DFT results

Calculations on AgHfCl6 (C2/m) with r2SCAN+rVV10 yield a hole mass (at 10° from [10−1]) of 3.7 m_e, a hole mass (along b) of 4.7 m_e and a hole mass (at 14° from [101]) of 11 m_e.
With r2SCAN+U, we obtain for Pu6PaO12 (No. 148) a net spin moment (with spin-orbit coupling) of 28.14 μB per formula unit.
With r2SCAN+rVV10, we obtain for SnInBa2S5 (No. 36) a field gradient Vzz (In) of 7.98 ×10²¹ V/m², a field gradient's asymmetry (In) of 0.95, a quadrupole coupling size (In) of 149 MHz, a highest NQR line (In) of 22.9 MHz, a field gradient Vzz (Sn) of -11.0 ×10²¹ V/m² and a field gradient's asymmetry (Sn) of 0.81.
With HSE06, we obtain for Nb3Te4 (P63/m) a calculated band gap with spin-orbit coupling of 0.00 eV. Experiment gives Nb3Te4 (P63/m) a band gap of 0 eV (Nb3Te4 type, a metal, no gap).
With r2SCAN, we obtain for Mg3ZnGa4 (C2/m) a formation energy of -0.05 eV/atom.
Calculations on NiLuF6 (No. 12) with r2SCAN+U yield a volume of 14.5 Å³/atom.
With r2SCAN+U, we obtain for CrAlInF6 (No. 5) a field gradient Vzz (In) of 3.25 ×10²¹ V/m², a field gradient's asymmetry (In) of 0.74, a quadrupole coupling size (In) of 60.7 MHz, a highest NQR line (In) of 9.65 MHz, a field gradient Vzz (Al) of 0.60 ×10²¹ V/m² and a field gradient's asymmetry (Al) of 0.35.
With r2SCAN, we obtain for Pt8Co (No. 139) a site moments (Co) of 2.35 μB.
With r2SCAN, we obtain for SnGa8In3 (No. 160) a formation energy of 0.16 eV/atom.
With r2SCAN+U+rVV10, we obtain for CrPb2SrCl8 (No. 10) a field gradient Vzz (Sr) of 6.05 ×10²¹ V/m², a field gradient's asymmetry (Sr) of 0.16, a quadrupole coupling size (Sr) of 44.6 MHz, a highest NQR line (Sr) of 7.42 MHz, a field gradient Vzz (Pb) of 11.5 ×10²¹ V/m² and a field gradient's asymmetry (Pb) of 0.42.
With r2SCAN, we obtain for Al7Ga4Ag (No. 164) a reflectance (450 nm) of 90 %, a reflectance (550 nm) of 90 %, a reflectance (633 nm) of 91 % and a reflectance (650 nm) of 91 %.
With r2SCAN+rVV10, we obtain for HgCs6Br5 (No. 12) a sizes of spin moments (with spin-orbit coupling, Hg) of 0.22 μB.
With r2SCAN+rVV10, we obtain for the 121Sb Mössbauer spectrum of C12H14Cl8N2Sb2 (P-1) an isomer shift against InSb (Sb) of -7.82 mm/s, a quadrupole coupling (Sb) of 6.24 mm/s, a field gradient Vzz (Sb) of -14.2 ×10²¹ V/m² and a field gradient's asymmetry (Sb) of 0.16.
With r2SCAN, we obtain for Pd2ThY (No. 38) an absorption of a small sphere in water (400 to 700 nm) of 19 μm²/μm³ and an absorption of a small sphere in water (700 to 1350 nm) of 7.3 μm²/μm³.
With r2SCAN+rVV10, we obtain for C13H14Cl2CoN2 (P21/m) a calculated band gap of 1.97 eV.
With r2SCAN, we obtain for Sn2CuTa (No. 129) a mean Bader basin volume (Ta) of 17.6 Å³, a mean Bader basin volume (Cu) of 13.8 Å³ and a mean Bader basin volume (Sn) of 21.4 Å³.